Simulation summary

| Crystal | Space group | Method | Result |
|---|---|---|---|
| Zr2AsSe6 | C2/m | r²SCAN+rVV10 | average Bader volume of Zr 13.2 Å3; average Bader volume of As 16.3 Å3; average Bader volume of Se 31.0 Å3 |
| C14H12O8SZn | P2/c | r²SCAN+rVV10 | magnitude of the S quadrupole coupling constant 1.41 MHz; max. NQR freq. (S) 0.797 MHz |
| Cs1 P1 S4 Zn1 | P2$_1$/m | r²SCAN + SOC | hole-band spin splitting 0.00 meV; valence-band spin-splitting coefficient α 0.00 eV Å; magnitude of the conduction-band spin splitting 0.00 meV; coefficient α of the linear-in-k spin splitting in the conduction band 0.00 eV Å |
| Fe6PdPt5 | Immm | r2SCAN | logarithmic volume derivative of the magnetic moment 0.41; B 210 GPa |